thermal MoSi2 ALD on the Si termination of hexagonal MoSi2(10-11) with Mo(C6H6)2 in the first half-cycle and SiH2I2 in the second (doses: 10 Pa for 2 s then 100 Pa for 10 s, with 5 s purges) was studied in a mean-field microkinetic model on RPBE//rev-vdW-DF2 (worse than guessing on published processes) (remark: this model missed its lab check; the model has no sink for the precursor's carbon, so any that stays limits growth; some by-products' volatility is assumed; saturation is unsure, as dense layers rebuild the surface; no growth of MoSi2; that may be false, as this functional puts deposition too far uphill), where its net Mo growth per cycle (400 °C) equals 0.00 atoms/nm² and its net Si growth per cycle (400 °C) equals 0.00 atoms/nm².